We ran GW (G0W0 from PBE) on InAlO3 (P63/mmc) (-0.5% biaxial strain in the (0001) plane) and found that its calculated minimum direct band gap is 4.496 eV. When Sr<sub>2</sub>IrO<sub>4</sub> (I4/mmm, tetragonal) is calculated with DFT-PBE, the a is 3.955 Å, the c lattice constant is 12.76 Å, the D<sub>calc</sub> is 7.181 g/cc, the mean nearest-neighbour distance is 2.137 Å, the minimum first-shell coordination distance d<sub>min</sub> of Ir is 1.978 Å and the longest Ir–X distance (X = first-shell neighbor) is 2.079 Å. As measured, it has a = 3.89, c = 12.92 Å (K2MgF4 type). When PtCu<sub>2</sub>Al (R3m, rhombohedral) is calculated with PET-OMat-S (machine-learned potential), the second-order elastic constant C<sub>11</sub> is 248.0 GPa, the second-order elastic constant C<sub>12</sub> is 132.6 GPa, the second-order elastic constant C<sub>13</sub> is 102.5 GPa, the second-order elastic constant C<sub>33</sub> is 274.6 GPa and the second-order elastic constant C<sub>44</sub> is 27.20 GPa. When Ba4Zr2SnPbO12 (I4/mmm) (+2.25% shear strain between [110] and [001]) is calculated with DFT-PBEsol, the calculated bandgap is 1.29 eV.